{"compound": "Ni9Fe3Na2As7", "space_group": "P-6", "system": "double counting: fixed, kelvin: 600", "method": "PBEsol+DMFT at 600 K with a fixed double counting, paramagnetic", "paramagnet's gap by DMFT [eV]": 0.0, "mass enhancement by DMFT": 1.8, "electronic heat capacity coefficient γ by DMFT, per formula unit [mJ/(mol K²)]": 55.1, "paramagnet's largest lasting local moment along one axis by DMFT [μB]": 0.9, "largest instantaneous local moment along one axis by DMFT [μB]": 2.01}